BiLa2O6Ru (R3) by GGA-PBE (remark: doubtful: the cell's symmetry or starting geometry may have kept it from a lower structure) => density of states within about 0.2 eV of the Fermi level 0.505 states/eV per atom